First-principles data

Ni5AgCu4Bi2 in Cm, no. 8
functional: r2SCAN
ρ_calc: 10.82 g/cm^3
⟨dNN⟩: 2.537 Å
lattice parameter a: 14.42 Å
lattice parameter b: 4.333 Å
cell parameter along the c axis: 5.739 Å
β (conventional cell): 113.2 °

IrPd5Si3 in I-4m2, no. 119
functional: r2SCAN
ρ_calc: 9.855 g/cm^3
⟨dNN⟩: 2.433 Å
lattice parameter a: 4.008 Å
cell parameter along the c axis: 16.96 Å
average distance from the Ir site to its 4 nearest neighbors: 2.410 Å

Fe3In2 in R-3m, no. 166
functional: PBEsol
ρ_calc: 8.651 g/cm^3
⟨dNN⟩: 2.530 Å
lattice parameter a: 5.218 Å
cell parameter along the c axis: 19.40 Å
average distance from the In site to its 9 nearest neighbors: 2.756 Å

VReFe4 in F-43m, no. 216
functional: r2SCAN
ρ_calc: 10.23 g/cm^3
⟨dNN⟩: 2.498 Å
lattice parameter a: 6.688 Å
average distance from the Re site to its 16 nearest neighbors: 2.804 Å

Li3AgY4Se8 in P-3m1, no. 164
functional: PBEsol
ρ_calc: 5.131 g/cm^3
⟨dNN⟩: 2.818 Å
lattice parameter a: 7.935 Å
cell parameter along the c axis: 6.623 Å
average distance from the Y site to its 6 nearest neighbors: 2.837 Å

YSc4Mn5 in P4/mmm
functional: PBEsol
ρ_calc: 5.319 g/cm^3
⟨dNN⟩: 2.778 Å
lattice parameter a: 3.214 Å
cell parameter along the c axis: 16.43 Å
Sc-site bond distance averaged over the first neighbor shell: 2.874 Å

Ta5Rh4Co in P4/mmm
functional: PBEsol
ρ_calc: 15.20 g/cm^3
⟨dNN⟩: 2.730 Å
lattice parameter a: 2.830 Å
cell parameter along the c axis: 18.77 Å
Ta-site bond distance averaged over the first neighbor shell: 2.795 Å

MgVPO6 in Cm
functional: HSE06
ρ_calc: 3.076 g/cm^3
⟨dNN⟩: 1.639 Å
lattice parameter a: 9.828 Å
lattice parameter b: 3.525 Å
cell parameter along the c axis: 6.407 Å
β (conventional cell): 100.4 °

B2 RuGa, (001) in-plane biaxial strain of -1.5%
functional: r2SCAN
ρ_calc: 10.65 g/cm^3
⟨dNN⟩: 2.587 Å
shortest bond length from Ga to its first coordination sphere: 2.587 Å
longest Ga–X distance (X = first-shell neighbor): 2.587 Å
ε⊥ (normal to the (001) plane): 1.660 %

LiZnSeH in R-3m, no. 166
functional: HSE06
ρ_calc: 3.871 g/cm^3
⟨dNN⟩: 2.070 Å
lattice parameter a: 3.882 Å
cell parameter along the c axis: 30.03 Å
average distance from the Li site to its 6 nearest neighbors: 2.572 Å

Pt5NiSnSi2 in I-4m2, no. 119
functional: r2SCAN
ρ_calc: 13.68 g/cm^3
⟨dNN⟩: 2.452 Å
lattice parameter a: 3.912 Å
cell parameter along the c axis: 19.17 Å
average distance from the Sn site to its 8 nearest neighbors: 2.758 Å

Ag2In2GaSn3 in C222, no. 21, (100) in-plane biaxial strain of +1%
functional: r2SCAN
ρ_calc: 7.699 g/cm^3